First-principles data

compound, space group, theory, result
Ir4GeSi3, R3, PET-OMat-S (machine-learned potential), C44 70.18 GPa
CaMg2N2, P-3m1, PET-OMat-S (machine-learned potential), C44 86.54 GPa; Poisson's ratio (Hill) 0.208; polycrystalline longitudinal sound velocity 8.248 km s⁻¹; transverse acoustic velocity v_T in polycrystalline form 5.005 km s⁻¹; θ_D^el 692.9 K